DFT results

[harmonic transition-state theory on r2SCAN+rVV10//rev-vdW-DF2] reaction Rh(C2H4)2(Cp)* → Rh(C2H4)(Cp)* + C2H4* on Rh(211) precovered with 1.7 (Cp) per nm², surface cell area 1.78 nm² (remark: the same calculation in rev-vdW-DF2 missed its lab check on clean surfaces' barriers; the layer rearranges into a higher form than its reference, and a lower one may exist; an adsorbate's ring lies on the surface, and has nearly left its metal; an adsorbed state may be short-lived; the search may have missed a lower arrangement of the layer; the slab's lower magnetic state isn't used; may be too fast, as any rise to the separated fragments isn't counted): lg(k_fwd/s⁻¹) at 200 °C = 12.6, lg(k_fwd/s⁻¹) at 300 °C = 12.6, lg(k_fwd/s⁻¹) at 400 °C = 12.6
[r2SCAN on HSE06 geometries] wurtzite ZnO (P63mc), Ag on Zn's site next to N on O's site, charge +3, spin 1/2, about Cs symmetry: combined contribution of all silver atoms to the net spin magnetisation = -0.03 electrons, combined contribution of all nitrogen atoms to the net spin magnetisation = 0.74 electrons, combined contribution of all oxygen atoms to the net spin magnetisation = 0.27 electrons, combined contribution of all zinc atoms to the net spin magnetisation = 0.02 electrons
[RPBE//r2SCAN+rVV10] Si(111), with one H on each top Si atom, etch step (*Si)SiBr3 + H(g) → *Si• + SiHBr3(g) (H• breaking the last Si-Si back bond), 1.15 nm² cell (remark: r2SCAN+rVV10 missed its lab check on barriers; for an etchant aimed at that atom, though a free one may go elsewhere; no saddle was found; semilocal DFT tends to lower or remove radicals' barriers): overall barrier height (greatest energy of any state above any preceding one, desorption steps included) = 0.00 eV
[r2SCAN on r2SCAN+rVV10 geometries] low-cristobalite SiO2 (101) facet terminated by single silanols at 4.9/nm², C atom (in C5H14OSbSeSi; bonded to 3 H and Si; one of 3 alike) of the adsorbed product of the step O-Sb(OEt)2* + Se(SiMe3)2 → O-Sb(OEt)(Se(SiMe3))* + SiMe3(OEt) (earlier: Sb(OEt)3 binds at O-H and loses OEt as EtOH), surface coverage 0.61 nm⁻² (remark: the product may have lower forms; less sure, as electrons probably drifted into a level that the hole pulls down): C Bader charge (core-hole state, incl. hole charge) = -1.39 e, screening electrons gained by the adsorbate with the core hole (Bader count, which overstates charge transfer) = 0.08
[RPBE//rev-vdW-DF2] loss of one Br atom from adsorbed MoO2Br2 to the Mo(321) surface, leaving MoO2Br* and Br*, at a NH precoverage of 12.6 per nm², surface cell area 1.11 nm² (remark: it may split as it lands; a ligand has nearly left the adsorbed molecule): intrinsic activation energy of the surface step, from the adsorbed reactant = 0.00 eV
[r2SCAN+rVV10] amorphous CaMgSi2O6 network, one Ar atom, most stable site in a single supercell, center 2.84 Å from the nearest unperturbed host atom, shortest guest–host distance d(Ar–O) = 2.93 Å, static (remark: a learned potential made the glass): rigid-host harmonic ω_max of the guest = 130 cm-1, ω_harm of the guest (2nd highest mode, fixed host) = 70 cm-1, rigid-host harmonic frequency ω of guest mode 3 (in descending order of frequency) = 60 cm-1
[HISS] amorphous gallium zinc oxide (1:2 Ga:Zn) with one O replaced by F, oxygen position formerly bound to one gallium (1.85 Å) and three zinc atoms (1.97, 2.02, 2.12 Å) (remark: a learned potential made the glass; not checked against measurements; one site in one model): Fermi level, counted upwards from the conduction band minimum, at which the ion takes two electrons and parts into a neutral O vacancy and a distant ion (charge +1) = -0.06 eV
[LAK on r2SCAN geometries] amorphous oxide with a metal composition of In:Ga:Zn = 5:1:6, O atom (bonded to 3 In; 3.16 Å from the defect) at an O vacancy holding one H (charge +1; as H on metal; the missing O was bonded to 2 In and 2 Zn; nearest metals Zn at 2.0 Å, In at 2.1 Å, In at 2.1 Å, Ga at 3.7 Å and Ga at 3.7 Å) (remark: such values missed their lab check; a learned potential made the glass; includes a lasting rearrangement of the glass): NQCC C_Q for ¹⁷O = 4.05 MHz